Relaxed structures from a DFT study of interstitial O near the interface of SiO2 on GaN(1-100)

They can include metastable forms and reference structures, such as a clean host or a free molecule. Learned potentials proposed many of the starting structures, and made any amorphous part.

A periodic cell (Ga80H4N80O71Si35, charge +2), relaxed in r2SCAN:
270
Lattice="12.7344 0 0 0 10.3688 0 -0.7418 0.9081 25.2844" pbc="T T T"
N 10.892 4.719 0.485
Ga 10.908 2.745 0.603
N 4.586 4.84 0.614
Ga 1.393 8.067 0.582
N 1.459 10.057 0.585
Ga 1.404 2.818 0.67
N 7.723 4.624 0.698
N 1.394 4.769 0.655
Ga 7.739 8.031 0.722
Ga 10.949 7.962 0.65
N 10.849 9.912 0.665
Ga 4.594 2.889 0.781
Ga 4.542 8.057 0.753
N 4.621 10.013 0.808
Ga 7.732 2.712 0.933
N 7.697 9.984 0.901
Ga 12.527 0.26 1.488
Ga 12.494 5.449 1.479
N 12.517 2.207 1.57
Ga 6.171 5.431 1.633
Ga 9.336 5.375 1.561
Ga 2.975 5.496 1.561
N 9.347 7.328 1.62
N 2.924 7.437 1.647
N 12.561 7.401 1.587
Ga 9.346 0.231 1.721
Ga 2.985 0.295 1.667
N 2.984 2.246 1.665
N 9.4 2.169 1.724
N 6.155 7.377 1.663
Ga 6.138 0.277 1.818
N 6.112 2.212 1.821
N 12.513 4.809 3.35
Ga 12.515 2.849 3.402
N 2.973 4.832 3.409
N 9.346 4.795 3.427
Ga 12.538 8.036 3.413
N 12.53 9.997 3.37
Ga 9.37 2.845 3.514
Ga 2.966 2.878 3.478
N 6.152 4.819 3.48
Ga 2.941 8.047 3.472
Ga 6.151 8.021 3.505
Ga 9.351 7.999 3.46
N 2.965 10.002 3.481
N 9.348 9.95 3.526
Ga 6.147 2.873 3.591
N 6.146 9.966 3.598
Ga 10.952 5.445 4.33
Ga 1.361 5.455 4.318
Ga 1.356 0.277 4.351
Ga 4.534 0.273 4.433
Ga 7.765 0.254 4.436
Ga 10.968 0.252 4.364
N 1.362 2.23 4.364
N 4.535 2.224 4.439
N 7.771 2.209 4.434
N 10.964 2.205 4.396
Ga 7.764 5.445 4.373
Ga 4.543 5.464 4.372
N 1.362 7.405 4.396
N 4.537 7.409 4.402
N 7.758 7.389 4.398
N 10.959 7.394 4.371
Ga 1.364 2.868 6.197
Ga 10.941 2.862 6.217
N 1.372 4.821 6.171
N 4.553 4.823 6.213
N 7.756 4.813 6.213
N 10.94 4.816 6.181
Ga 4.541 8.047 6.242
Ga 7.754 8.04 6.236
Ga 10.954 8.041 6.212
Ga 1.372 8.05 6.226
N 1.369 10.004 6.198
N 10.95 9.993 6.209
Ga 4.548 2.873 6.252
Ga 7.763 2.862 6.253
N 4.541 9.995 6.255
N 7.754 9.989 6.261
Ga -0.205 0.272 7.133
Ga 2.944 0.275 7.139
Ga 6.145 0.272 7.134
Ga 9.362 0.271 7.131
N 2.949 2.227 7.13
N 6.156 2.224 7.14
N 12.522 2.223 7.133
Ga -0.209 5.462 7.109
Ga 2.952 5.465 7.116
Ga 6.156 5.459 7.115
Ga 9.356 5.454 7.116
N 6.143 7.408 7.139
N 9.362 7.405 7.128
N 9.355 2.223 7.157
N -0.2 7.412 7.177
N 2.951 7.416 7.18
N -0.207 4.828 8.948
Ga -0.223 2.873 8.954
Ga 2.959 2.876 8.951
Ga 6.16 2.872 8.966
Ga 9.341 2.87 8.992
N 2.958 4.83 8.953
N 6.155 4.822 8.951
N 9.351 4.82 8.956
Ga 6.134 8.049 8.976
Ga -0.181 8.057 9.027
Ga 2.952 8.059 9.034
Ga 9.366 8.055 8.957
N -0.206 10.004 8.971
N 2.952 10.004 8.974
N 6.136 9.997 8.96
N 9.35 10.007 8.964
N 1.367 2.218 9.844
N 4.562 2.219 9.848
N 7.758 7.394 9.825
Ga 7.733 10.658 9.841
N 7.737 2.242 9.915
N 10.933 2.238 9.909
Ga 7.751 5.443 9.865
Ga 1.371 5.497 9.876
Ga 4.562 5.473 9.856
Ga 10.943 5.459 9.871
N 10.95 7.411 9.92
Ga 1.375 10.627 9.909
Ga 4.547 10.633 9.88
Ga 10.941 10.65 9.88
N 4.547 7.422 9.952
N 1.393 7.441 10.053
Ga 1.371 2.915 11.622
Ga 7.75 8.07 11.611
N 7.711 10.01 11.637
Ga 4.558 2.875 11.652
Ga 10.939 2.892 11.742
N 4.573 4.831 11.664
N 7.76 4.804 11.713
N 10.938 4.844 11.711
N 1.361 4.875 11.687
Ga 10.962 8.06 11.742
N 1.38 9.985 11.743
N 4.525 9.991 11.704
N 10.943 10.002 11.7
Ga 7.708 2.858 11.777
Ga 4.567 8.053 11.816
Ga 1.407 8.061 11.989
N 2.948 2.261 12.504
N -0.175 2.212 12.604
N 9.335 2.189 12.601
Ga 2.983 5.462 12.61
Ga 9.339 5.51 12.575
N 6.239 7.353 12.584
N 9.313 7.456 12.614
Ga 6.135 10.573 12.646
Ga 9.314 10.629 12.557
N 6.096 2.164 12.704
Ga -0.212 5.443 12.706
Ga 6.151 5.394 12.652
Ga -0.214 10.616 12.669
Ga 2.96 10.663 12.676
N -0.25 7.393 12.891
N 3.081 7.416 13.05
H 9.354 2.472 13.585
Si 2.909 2.922 14.146
O 2.941 4.505 14.114
O 9.093 9.815 14.143
Si 0.029 2.852 14.231
O -0.202 4.435 14.216
O 6.118 4.401 14.192
O 9.497 4.597 14.237
Si 6.338 7.983 14.235
Si 9.185 8.223 14.229
O 6.054 9.555 14.16
O -0.23 9.707 14.249
H 2.905 10.294 14.169
Si 5.793 2.838 14.332
Si 12.14 8.169 14.5
O 1.506 2.401 14.763
O 4.285 2.404 14.801
Si 3.581 7.507 14.841
O 5.161 7.091 14.905
O 7.805 7.615 14.854
O 10.591 7.852 14.901
O 11.663 2.045 15.085
O 9.629 5.417 15.348
O 6.653 2.052 15.425
O 2.733 6.476 15.738
O 3.628 8.936 15.651
O 0.14 7.525 15.771
O 8.498 3.389 16.45
Si 11.548 2.183 16.689
Si 9.628 4.443 16.748
Si 7.312 2.386 16.847
O 11.025 3.702 16.959
O 10.568 1.024 17.202
Si 3.805 9.101 17.284
O 7.93 1.008 17.382
O 0.258 2.09 17.378
Si 2.684 6.361 17.37
Si -0.031 7.529 17.395
O 2.615 10.127 17.682
O 1.153 6.532 17.874
O 3.613 7.594 17.876
O 0.173 9.061 17.88
O 6.426 3.072 18.002
O 3.261 4.978 17.957
O 9.293 5.411 17.951
O 11.286 7.044 17.99
O 5.187 9.619 17.973
Si 9.307 0.924 18.203
Si 1.381 9.773 18.678
Si 10.084 6.46 18.9
O 9.301 9.894 18.941
Si 0.556 2.218 18.97
O 9.427 2.178 19.24
O 1.747 3.231 19.213
Si 3.095 4.069 19.296
O 8.914 7.459 19.341
O 0.909 0.723 19.473
Si 5.874 2.663 19.479
O 4.321 3.051 19.465
Si 5.609 9.929 19.538
O 6.067 1.092 19.691
O 11.98 2.788 19.708
O 1.946 8.683 19.709
Si 8.555 8.894 19.956
O 6.936 9.078 19.996
O 10.663 5.748 20.238
Si 10.589 2.329 20.379
O 4.285 9.752 20.479
O 3.018 4.976 20.626
O 6.654 3.367 20.72
Si 3.014 8.818 20.905
O 10.814 0.87 20.988
O 8.287 5.348 21.238
O 5.538 5.655 21.171
O 3.703 7.425 21.22
O 10.13 3.449 21.439
O 9.34 9.079 21.38
Si 9.871 5.045 21.468
Si 3.97 5.897 21.524
Si 6.818 4.741 21.551
O 12.04 8.988 21.785
Si 10.678 9.887 21.852
O 2.059 9.256 22.12
Si 0.58 9.333 22.768
O 10.418 5.615 22.902
O 3.566 5.673 23.099
O 0.299 10.918 23.095
O 6.778 4.676 23.181
O 10.558 10.415 23.373
O 2.625 0.916 23.837
O 8.22 11.041 23.828
O 5.433 11.064 23.877
O 8.304 6.649 23.979
O 5.659 6.83 24.108
O 0.574 8.464 24.132
Si 1.089 1.32 24.24
Si 6.935 5.87 24.248
Si 9.903 6.457 24.182
Si 9.751 1.051 24.3
Si 4.062 6.591 24.328
O 10.081 2.619 24.372
O 0.789 2.885 24.352
O 10.49 7.917 24.398
Si 6.862 1.17 24.534
Si 4.034 1.309 24.481
O 4.104 2.902 24.532
O 3.477 8.067 24.481
H 7.067 8.724 24.481
O 6.954 2.741 24.664
H 0.672 6.012 24.971

A periodic cell (Ga80H4N80O71Si35, charge +2), relaxed in r2SCAN:
270
Lattice="12.7344 0 0 0 10.3688 0 -0.7418 0.9081 25.2844" pbc="T T T"
N 10.894 4.702 0.432
Ga 10.912 2.728 0.591
N 4.58 4.843 0.622
Ga 10.947 7.937 0.648
Ga 1.396 8.041 0.605
N 10.858 9.886 0.646
N 1.467 10.029 0.603
Ga 1.407 2.795 0.675
N 7.717 4.611 0.704
N 1.399 4.747 0.666
Ga 7.743 8.022 0.74
Ga 4.595 2.886 0.79
Ga 4.543 8.065 0.804
N 4.624 10.014 0.831
Ga 7.739 2.701 0.938
N 7.701 9.978 0.91
Ga 12.528 0.237 1.49
Ga 9.344 5.354 1.547
Ga 12.487 5.422 1.47
N 12.516 2.187 1.574
Ga 6.173 5.421 1.647
Ga 2.971 5.479 1.586
N 9.351 7.308 1.63
N 12.553 7.374 1.595
Ga 9.36 0.213 1.718
Ga 2.985 0.284 1.687
N 2.987 2.235 1.679
N 9.409 2.154 1.728
N 2.922 7.42 1.679
N 6.163 7.369 1.685
Ga 6.145 0.271 1.834
N 6.117 2.206 1.829
Ga 12.517 2.825 3.409
N 2.977 4.812 3.433
N 9.355 4.777 3.425
N 12.511 4.787 3.353
Ga 12.537 8.01 3.422
N 12.531 9.973 3.376
Ga 9.379 2.825 3.519
Ga 2.97 2.858 3.495
N 6.162 4.804 3.495
Ga 2.941 8.027 3.501
Ga 6.164 8.006 3.525
Ga 9.36 7.978 3.472
N 9.358 9.93 3.527
N 2.969 9.983 3.501
Ga 6.157 2.857 3.603
N 6.156 9.951 3.612
Ga 1.356 5.43 4.335
Ga 10.955 5.42 4.347
Ga 7.778 0.236 4.447
Ga 10.972 0.228 4.377
Ga 1.355 0.252 4.367
Ga 4.542 0.254 4.447
N 1.362 2.207 4.378
N 7.782 2.191 4.449
N 10.968 2.183 4.413
Ga 4.554 5.444 4.391
Ga 7.778 5.424 4.39
N 1.357 7.381 4.418
N 4.548 7.389 4.416
N 7.77 7.369 4.419
N 10.963 7.371 4.394
N 4.545 2.205 4.451
Ga 1.367 2.84 6.212
Ga 10.948 2.837 6.236
N 1.368 4.795 6.194
N 4.576 4.799 6.233
N 7.777 4.793 6.238
N 10.945 4.792 6.206
Ga 1.369 8.02 6.248
Ga 10.961 8.016 6.237
N 1.367 9.975 6.216
N 10.954 9.968 6.227
Ga 4.563 2.849 6.264
Ga 7.777 2.841 6.27
Ga 4.561 8.023 6.252
Ga 7.767 8.017 6.255
N 4.553 9.971 6.268
N 7.768 9.967 6.276
N 2.96 2.196 7.134
Ga -0.21 5.431 7.149
Ga 2.964 5.432 7.119
Ga 6.179 5.433 7.149
Ga 2.951 10.615 7.145
Ga 6.156 10.618 7.147
N -0.21 2.195 7.16
N 6.171 2.203 7.161
N 9.365 2.204 7.19
Ga 9.37 5.427 7.163
N -0.201 7.384 7.22
N 2.966 7.383 7.173
N 6.16 7.383 7.163
N 9.371 7.38 7.166
Ga -0.204 10.61 7.157
Ga 9.37 10.618 7.155
N 2.981 4.79 8.949
Ga -0.217 2.846 8.981
Ga 2.976 2.836 8.954
Ga 6.178 2.853 8.988
Ga 9.351 2.856 9.026
N -0.214 4.804 9.001
N 6.195 4.803 8.994
N 9.375 4.806 9.018
Ga 2.987 8.021 9.013
Ga 6.155 8.022 8.998
Ga 9.361 8.031 8.985
N -0.216 9.963 9.002
N 2.962 9.964 8.978
N 6.148 9.971 8.97
N 9.355 9.986 8.995
Ga -0.178 8.017 9.075
N 1.382 2.154 9.834
N 4.577 2.187 9.857
Ga 1.401 5.433 9.889
Ga 4.576 5.437 9.868
N 7.77 7.378 9.889
Ga 1.382 10.574 9.91
Ga 4.555 10.603 9.884
Ga 7.731 10.646 9.861
Ga 10.942 10.642 9.907
N 7.751 2.232 9.957
N 10.942 2.223 9.953
Ga 7.786 5.423 9.954
Ga 10.95 5.42 9.989
N 1.441 7.384 10.024
N 4.565 7.388 9.963
N 10.944 7.385 10.006
Ga 1.414 2.789 11.621
Ga 4.574 2.843 11.661
N 1.455 4.726 11.659
N 4.595 4.793 11.67
Ga 7.707 8.06 11.675
Ga 10.693 8.123 11.745
N 4.527 9.956 11.702
N 7.689 10.002 11.654
N 10.901 10.009 11.748
Ga 7.716 2.874 11.818
Ga 10.95 2.855 11.798
N 7.822 4.814 11.825
N 10.945 4.818 11.85
Ga 4.59 8.02 11.824
N 1.376 9.925 11.756
Ga 1.567 8.022 11.917
N 2.983 2.19 12.525
N -0.148 2.114 12.616
N 6.217 7.337 12.638
Ga 9.26 10.659 12.589
N 6.103 2.156 12.726
N 9.336 2.202 12.655
Ga -0.082 5.143 12.747
Ga 3.022 5.381 12.65
Ga 6.162 5.384 12.665
Ga -0.213 10.524 12.705
Ga 2.978 10.606 12.695
Ga 6.118 10.569 12.668
N 9.216 7.489 12.773
Ga 9.373 5.483 12.88
N 0.293 6.987 12.888
N 3.138 7.353 13.061
O 11.797 7.517 13.298
H 9.355 2.457 13.645
Si 2.907 2.832 14.175
O 2.86 4.419 14.151
O 5.982 4.424 14.192
O 5.958 9.548 14.171
O 8.93 9.908 14.178
H 2.891 10.212 14.174
Si 0.058 2.663 14.281
Si 5.772 2.848 14.343
O -0.16 4.244 14.304
Si 6.257 7.982 14.287
Si 9.032 8.326 14.367
O -0.236 9.702 14.355
O 9.555 5.159 14.653
O 1.542 2.206 14.781
O 4.292 2.34 14.825
Si 3.55 7.49 14.878
Si 11.871 8.333 14.854
O 5.119 7.064 14.968
O 7.689 7.67 14.984
O 11.653 1.853 15.078
O 10.337 8.122 15.279
O 6.702 2.175 15.437
O 3.609 8.941 15.653
O 2.704 6.487 15.812
O -0.066 7.437 15.894
Si 9.423 4.736 16.206
O 7.953 4.153 16.491
Si 11.381 2.263 16.624
O 10.428 3.534 16.592
Si 7.304 2.729 16.831
O 8.255 1.485 17.149
O 0.069 2.664 17.261
O 9.692 5.871 17.317
Si 3.85 9.186 17.272
O 10.773 1.018 17.445
Si 2.71 6.433 17.457
Si 0.024 7.638 17.526
O 0.352 9.22 17.633
O 2.756 10.321 17.645
O 3.58 7.719 17.918
O 1.187 6.612 17.974
O 5.248 9.632 17.98
O 6.333 3.018 18.071
O 3.363 5.109 18.102
Si 9.344 1.046 18.217
O 11.438 7.378 18.386
Si 1.426 10.028 18.524
Si 10.098 6.537 18.727
Si 0.429 2.525 18.834
O 9.017 9.967 18.773
O 0.842 1.004 19.151
O 1.606 3.525 19.159
O 8.868 7.457 19.216
O 4.132 2.821 19.296
Si 3.093 4.046 19.311
O 9.37 2.185 19.37
Si 5.717 2.588 19.494
Si 5.604 9.872 19.579
O 11.895 2.949 19.715
O 1.825 9.004 19.68
O 6.03 1.044 19.791
Si 8.517 8.889 19.855
O 10.436 5.569 19.997
O 6.904 9.005 20.047
Si 10.585 2.361 20.432
O 4.288 9.604 20.509
O 6.32 3.432 20.749
O 3.197 4.688 20.781
Si 2.913 8.787 20.834
O 10.938 0.879 20.941
O 3.33 7.248 20.882
O 8.172 5.274 21.208
O 5.518 5.878 21.229
O 9.4 9.107 21.218
Si 9.769 5.024 21.373
O 10.096 3.442 21.523
Si 3.915 5.913 21.504
Si 6.675 4.785 21.554
O 12.049 8.95 21.79
Si 10.713 9.89 21.784
O 2.061 9.132 22.154
O 10.357 5.714 22.753
Si 0.578 9.266 22.792
O 3.517 5.816 23.088
O 0.31 10.853 23.122
O 6.652 4.684 23.188
O 10.529 10.417 23.302
O 2.632 0.886 23.846
O 8.213 11.022 23.833
O 5.433 11.058 23.895
O 8.271 6.613 23.955
Si 9.88 6.455 24.113
O 5.648 6.869 24.16
O 0.55 8.406 24.164
Si 9.751 1.027 24.278
Si 1.095 1.281 24.253
Si 6.895 5.864 24.254
O 10.086 2.594 24.37
O 0.787 2.845 24.363
Si 4.049 6.642 24.355
O 10.446 7.918 24.376
Si 6.863 1.164 24.541
Si 4.033 1.298 24.496
O 4.094 2.893 24.542
O 3.472 8.117 24.521
H 7.098 8.72 24.497
O 6.969 2.736 24.664
H 0.685 5.997 24.984

A periodic cell (Ga80H4N80O71Si35, charge +2), relaxed in r2SCAN:
270
Lattice="12.7344 0 0 0 10.3688 0 -0.7418 0.9081 25.2844" pbc="T T T"
N 10.895 4.68 0.421
Ga 10.916 2.709 0.583
N 4.579 4.832 0.625
Ga 10.95 7.915 0.625
Ga 1.4 8.031 0.603
N 10.864 9.867 0.636
N 1.475 10.021 0.601
Ga 1.411 2.786 0.674
N 7.714 4.592 0.7
N 1.402 4.737 0.661
Ga 7.746 8.007 0.725
Ga 4.598 2.876 0.789
Ga 4.547 8.055 0.795
N 4.629 10.004 0.823
Ga 7.743 2.683 0.935
N 7.706 9.963 0.899
Ga 12.532 0.223 1.481
Ga 9.345 5.337 1.533
Ga 12.488 5.408 1.457
N 12.52 2.172 1.567
Ga 6.175 5.409 1.641
Ga 2.973 5.469 1.583
N 9.353 7.29 1.615
N 12.554 7.359 1.581
Ga 9.365 0.195 1.707
Ga 2.993 0.274 1.683
N 9.415 2.135 1.721
N 2.991 2.223 1.676
N 2.928 7.41 1.673
N 6.167 7.358 1.675
Ga 6.151 0.257 1.825
N 6.121 2.19 1.824
N 12.514 4.774 3.341
Ga 12.52 2.813 3.401
N 2.981 4.801 3.428
N 9.356 4.762 3.413
Ga 12.538 7.996 3.409
N 12.537 9.959 3.367
Ga 2.975 2.848 3.49
Ga 9.382 2.811 3.51
N 6.163 4.791 3.487
Ga 2.948 8.017 3.494
Ga 6.167 7.993 3.516
Ga 9.361 7.962 3.457
N 9.359 9.915 3.517
N 2.977 9.973 3.496
Ga 6.161 2.845 3.596
N 6.159 9.938 3.603
Ga 1.36 5.419 4.324
Ga 10.956 5.407 4.331
Ga 1.36 0.242 4.354
Ga 4.549 0.243 4.442
Ga 7.78 0.222 4.437
Ga 10.975 0.215 4.363
N 1.367 2.196 4.369
N 4.549 2.193 4.446
N 7.784 2.177 4.438
N 10.972 2.169 4.401
Ga 4.559 5.432 4.385
Ga 7.779 5.411 4.378
N 1.362 7.37 4.401
N 4.553 7.378 4.411
N 7.772 7.356 4.407
N 10.963 7.356 4.375
Ga 1.373 2.832 6.202
Ga 10.948 2.825 6.223
N 1.377 4.785 6.181
N 4.581 4.789 6.226
N 7.772 4.778 6.222
N 10.945 4.779 6.188
Ga 1.377 8.011 6.23
Ga 4.57 8.012 6.25
Ga 7.769 8.003 6.247
Ga 10.959 8.002 6.217
N 1.378 9.966 6.204
N 10.957 9.955 6.211
Ga 4.57 2.839 6.261
Ga 7.777 2.828 6.26
N 4.561 9.96 6.265
N 7.765 9.953 6.263
N -0.204 2.185 7.14
N 2.965 2.189 7.127
Ga -0.207 5.42 7.126
Ga 2.971 5.425 7.109
Ga 6.182 5.421 7.146
Ga 9.366 5.415 7.14
N 9.371 7.366 7.146
Ga -0.199 10.602 7.134
Ga 2.958 10.609 7.134
Ga 6.163 10.606 7.149
Ga 9.369 10.602 7.137
N 6.175 2.19 7.158
N 9.366 2.186 7.169
N -0.195 7.371 7.179
N 2.972 7.377 7.163
N 6.166 7.373 7.163
Ga 2.985 2.837 8.947
N 2.991 4.788 8.941
Ga -0.217 2.837 8.962
Ga 6.187 2.84 8.99
Ga 9.348 2.832 9.008
N -0.21 4.792 8.975
N 6.195 4.79 8.991
N 9.358 4.78 8.983
Ga -0.182 8.008 9.026
Ga 2.995 8.02 9.004
Ga 6.169 8.007 9.008
Ga 9.372 8.011 8.979
N -0.2 9.958 8.974
N 2.974 9.965 8.974
N 6.157 9.958 8.977
N 9.349 9.965 8.965
N 1.388 2.167 9.824
N 4.58 2.184 9.859
N 10.942 2.195 9.915
Ga 1.404 5.444 9.854
Ga 4.583 5.434 9.871
Ga 10.931 5.413 9.931
N 7.782 7.355 9.885
N 10.953 7.367 9.94
Ga 1.386 10.588 9.886
Ga 4.566 10.6 9.886
Ga 7.75 10.619 9.873
Ga 10.938 10.609 9.872
N 7.756 2.206 9.953
Ga 7.79 5.402 9.951
N 1.433 7.394 9.984
N 4.567 7.386 9.961
Ga 1.407 2.847 11.605
N 1.433 4.793 11.648
Ga 4.585 2.849 11.664
N 4.591 4.802 11.681
Ga 7.785 8.016 11.686
N 1.402 9.947 11.742
N 4.541 9.954 11.713
N 7.724 9.963 11.668
N 10.92 9.965 11.681
Ga 7.732 2.837 11.821
Ga 10.94 2.832 11.755
N 7.816 4.779 11.818
N 10.896 4.776 11.775
Ga 4.593 8.012 11.831
Ga 10.921 8.03 11.763
Ga 1.506 8.02 11.871
N 2.974 2.226 12.518
N -0.147 2.15 12.573
N 9.351 2.142 12.644
Ga -0.167 5.293 12.607
Ga 3.002 5.421 12.643
N -0.161 7.257 12.568
N 6.242 7.32 12.632
Ga -0.231 10.564 12.624
Ga 9.321 10.582 12.598
N 6.108 2.137 12.723
Ga 6.17 5.363 12.68
N 9.345 7.418 12.728
Ga 6.152 10.546 12.667
Ga 2.977 10.639 12.66
Ga 9.377 5.427 12.87
N 3.079 7.394 13.042
H 9.388 2.416 13.63
O 0.064 7.241 14.003
Si 0.058 2.785 14.205
Si 2.919 2.887 14.168
O -0.106 4.37 14.158
O 6.058 4.389 14.217
O 2.937 4.475 14.158
O 6.033 9.536 14.179
O 9.083 9.788 14.189
O 12.252 9.772 14.23
H 2.95 10.243 14.17
Si 6.298 7.961 14.283
Si 9.158 8.197 14.335
Si 5.792 2.817 14.351
O 9.522 5.046 14.65
O 1.524 2.312 14.755
O 4.291 2.352 14.818
O 5.083 7.109 14.948
Si 3.513 7.559 14.87
O 7.754 7.601 14.921
O 11.647 2.035 15.04
Si 12.02 8.379 14.95
O 10.497 7.859 15.164
O 6.691 2.076 15.432
O 3.61 9.04 15.609
O 2.583 6.622 15.804
Si 9.543 4.667 16.225
O 0.05 8.176 16.305
O 8.349 3.642 16.525
Si 11.44 2.363 16.613
O 10.884 3.867 16.68
Si 7.282 2.518 16.868
O 10.509 1.191 17.18
O 0.139 2.34 17.345
O 9.428 5.852 17.322
Si 3.681 9.311 17.261
O 7.889 1.132 17.409
O 2.395 10.295 17.447
Si 2.608 6.581 17.456
O 3.577 7.808 17.85
Si -0.069 7.885 17.884
O 6.286 3.109 17.985
O 3.277 5.245 18.055
O 1.152 6.838 18.124
O 4.975 9.863 18.088
Si 9.275 0.956 18.186
O 11.289 7.288 18.39
O 0.057 9.374 18.503
Si 9.95 6.465 18.725
O 9.34 9.837 18.748
Si 1.424 10.188 18.753
Si 0.455 2.573 18.916
O 1.479 3.768 19.106
O 4.034 2.936 19.158
Si 3.012 4.178 19.25
O 9.333 2.091 19.347
O 8.758 7.398 19.284
Si 5.62 2.712 19.407
O 1.122 1.216 19.469
Si 5.591 10.007 19.621
O 11.832 2.94 19.68
O 2.259 9.239 19.698
O 5.926 1.196 19.809
Si 8.578 8.898 19.819
O 6.988 9.213 19.875
O 10.346 5.477 19.962
Si 10.541 2.317 20.407
O 6.21 3.56 20.661
O 3.204 4.75 20.742
O 4.535 9.602 20.805
O 10.958 0.864 20.942
O 3.331 7.299 20.942
Si 3.092 8.871 20.984
O 8.14 5.266 21.246
O 9.405 9.094 21.223
O 5.515 5.974 21.268
Si 9.727 4.97 21.372
O 10.028 3.381 21.506
Si 3.911 5.947 21.518
Si 6.627 4.83 21.552
O 12.076 8.942 21.783
Si 10.728 9.871 21.776
O 2.084 9.167 22.2
O 10.351 5.664 22.738
Si 0.588 9.266 22.804
O 3.509 5.793 23.099
O 0.306 10.85 23.134
O 6.587 4.666 23.184
O 10.537 10.389 23.297
O 2.637 0.895 23.842
O 8.221 11.005 23.822
O 8.265 6.562 23.938
O 5.44 11.055 23.889
Si 9.874 6.419 24.095
Si 6.879 5.837 24.25
O 5.644 6.861 24.175
O 0.544 8.394 24.166
Si 9.761 1.008 24.266
Si 1.1 1.28 24.254
O 10.101 2.573 24.362
O 0.791 2.843 24.361
Si 4.045 6.625 24.36
O 10.434 7.885 24.355
Si 6.874 1.154 24.531
Si 4.042 1.296 24.491
O 4.111 2.89 24.541
O 3.468 8.102 24.515
H 7.111 8.701 24.484
O 6.997 2.726 24.656
H 0.692 5.984 24.978
